Simulation summary

aqueous reaction SiF₃-N(SiH₃)₂ + F⁻ (Si–N cleavage, SiN_x cluster model), microsolvated with 1 extra H2O, 1 mol·L⁻¹ etchant, associative (via adduct); ωB97M-V/C-PCM//B3LYP-D4 (remark: this method missed its lab check; the change with temperature is unreliable; with so few waters the barrier may be far off; ωB97M-V's Si-N barriers are far below those from measured etch rates); log10 of the per-bond transition state theory rate in s⁻¹ at 80 °C in 1 M etchant: 2.1
Si-C bond rupture in the SiF₃-C₆H₅ model cluster by HF₂⁻(aq), representing a pristine or plasma-processed low-k film, associative pathway, 3 additional explicit waters, etchant concentration 1 mol/L; r2SCAN-D4/SMD//B3LYP-D4 (remark: this method missed its lab check; the change with temperature is unreliable); log10 of the per-bond transition state theory rate in s⁻¹ at 80 °C in 1 M etchant: 2.6
Hf-N bond-breaking reaction in wet etching of an oxidized hafnium nitride surface (modeled as the cluster HfF₃-NHHf(OH)₃) by aqueous OH⁻, hydrolysis reaction, 3 additional explicit waters, etchant concentration 1 mol/L; LC-ωPBE-D3(BJ)/SMD//B3LYP-D4 (remark: this method missed its lab check; the change with temperature is unreliable; the metal has fewer neighbors than in many solids, so may react far more easily than its film; the metal may hold too few waters; ωB97M-V's barriers on metals are below measured ones; forms with a further bridge, which can be much lower, were left out); log10 of the per-bond transition state theory rate in s⁻¹ at 80 °C in 1 M etchant: -0.7
Cl₂-driven aqueous oxidation of Si-H in the Si(OSiH₃)₃-H model cluster of native silicon oxide, concerted oxidation with 3 additional explicit waters, etchant concentration 1 mol L⁻¹; PBE0-D3(BJ)/SMD//B3LYP-D4 (remark: this method missed its lab check; the change with temperature is unreliable); log10 of the per-bond transition state theory rate in s⁻¹ at 80 °C in 1 M etchant: 2.0